r²SCAN+rVV10 run on hydrogen-passivated (2×1) reconstruction of the silicon (001) surface, outside the reaction site, reaction Si3H8(g) → Si2H5* + SiH3* (dissociative adsorption) at the two atoms of one dimer (bare Ge and bare Ge), 2.36 nm² cell finished: TS bond distance Si-Ge, shorter of the two bonds formed in the reaction = 2.76 Å, TS bond distance Si-Ge, longer of the two bonds formed in the reaction = 3.31 Å, R(Si-Si) in the transition-state geometry, bond broken = 2.52 Å, lower bound on the magnitude of the imaginary frequency at the transition state = 99 1/cm